Calculated properties

When CrNbN2 in P4/mmm (spins ferromagnetic) is calculated with AM05, the total magnetic moment per atom is 0.6 μ_B/atom.

We ran DFT-PBE on intermetallic TaWMo2 in No. 10 and found that its formation energy per atom is -0.1 eV/atom.